Crystal; Space group; System; Method; Result
m-hafnium oxide; -; Ti–Sc defect pair (Ti_Hf–Sc_Hf), charge -1, atom: Sc with 7 O at 2.06 to 2.31 Å, part of the defect; r2SCAN; Bader charge of Sc (ground state) 2.11 e
Ir; Fm-3m; Sc migration by the vacancy mechanism, on Ir's site, paired with a vacancy of Ir; r2SCAN; "Bader charge of Sc (in the lowest state) 1.63 e; magnetic moment of Sc (in the lowest state) 0 μB; relaxation volume (in the lowest state) -1.7 Å³; shortest Sc-Ir distance (in the lowest state) 2.69 Å"
single Sc atom on freestanding monolayer 1H-TaS2 with an O_S substitutional defect in the upper face; -; adsorption site on approach from below; rev-vdW-DF2; "Bader charge of Sc 1.58 e; Hirshfeld moment of Sc 0.00 μB; net spin moment 0.0 μB; shortest Sc-S distance 2.33 Å; shortest Sc-Ta distance 3.23 Å"
one Sc atom on unsupported monolayer h-BN with a hole formed by removing one N and its three neighbours, its 6 rim atoms each bonded to one H; -; at the site where it adsorbs; r2SCAN+rVV10; "Bader charge of Sc 0.16 e; Hirshfeld moment of Sc 0.93 μB; net spin moment 1 μB; shortest Sc-N distance 2.35 Å"